formula	space group	system	functional	result
BeSi₂CN₂	Cmc2₁, no. 36	-	HSE06	net magnetization 0.00 μ_B/atom
ilmenite-type TiZnO₃	R-3, no. 148	(10-14) face	r²SCAN	surface formation energy 0.91 J/m²
Ru2TiSb	I4/mmm	-	r2SCAN-L	average volume per atom 15.6 Å^3/atom
Ba4CuTi3O12	C2/m	-	r2SCAN+U	computed electronic band gap 0.66 eV